- native oxide on Co (wurtzite CoO(0001), 5.7 bridging OH nm⁻²) versus amorphous SiO2 (4.1 OH nm⁻²), initial uptake of bis(ethylbenzene)molybdenum with no inhibitor, 10 Pa precursor partial pressure: transition-state theory on rev-vdW-DF2//r2SCAN+rVV10 (no better than guessing on published processes) (remark: this method missed its lab check on sticking probabilities; first steps on ideal surfaces, not a film's selectivity; one patch of a glass that a learned potential made; the limits are for a further step that takes 1 s or no time; the slab has a lower form; this approach missed its lab check on selectivity; this method nearly closes the oxide's gap; uptake on SiO2 is rough; uptake on oxidised Co may be too low) lower limit of log10 of the uptake rate on oxidised Co over that on SiO2 (150 °C) 1.5, lower limit of log10 of the uptake rate on oxidised Co over that on SiO2 (250 °C) 1.3, lower limit of log10 of the uptake rate on oxidised Co over that on SiO2 (350 °C) 1.2, upper limit of log10 of the uptake rate on oxidised Co over that on SiO2 (150 °C) 3.8, upper limit of log10 of the uptake rate on oxidised Co over that on SiO2 (250 °C) 5.8, upper limit of log10 of the uptake rate on oxidised Co over that on SiO2 (350 °C) 7.2